formula; system; method; remark; reaction energy (each species adsorbed separately) [eV]
SiH₂I₂* → SiHI₂* + H* on Cl-precovered Ni/Si-terminated NiSi(111) (6.9 Cl/nm²); lateral cell area: 1.16 nm²; RPBE//rev-vdW-DF2; "not checked against measurements; it may split as it lands; the layer rearranges into a higher form than its reference, and a lower one may exist"; 1.16